Simulation summary

Task: estimate the r2SCAN-D4//ωB97X-D3(BJ) result for the product complex for the gas-phase ligand-exchange reaction ZrF$_{4}$ + AlH(CH$_{3}$)$_{2}$ → ZrHF$_{3}$ + Al(CH$_{3}$)$_{2}$F (singlet state) (remark: not checked against measurements).
Answer: enthalpy at 298 K relative to the separated reactants -117.6 kJ/mol

Task: estimate the HSE06 (partly with r2SCAN force constants) + T-matrix and Boltzmann transport result for the point defect Sb$_{B}$ in c-boron nitride (+2 charge state, 1 × 10²⁰ defects per cm³, at 300 K within the relaxation time approximation, excluding scattering by free carriers) (remark: the same calculation in r2SCAN missed its lab check on dopants that give free carriers; the defect's scattering is probably a little low; from a small supercell, whose images affect the defect strongly).
Answer: phonon frequency (below which 50% of the heat is carried) 12 THz and phonon mean free path (below which 50% of the heat is carried) 84 nm